DFT results

Ca3Au2Zn4 (C2/m) by r2SCAN → real part of the relative permittivity at 633 nm -15, imaginary dielectric function ε<sub>2</sub>(633 nm) 9.3